Computed values

RPBE gives WHfO4 (space group Cmmm) an average DOS within approximately ±0.2 eV of the Fermi level of 0.775 states/eV per atom.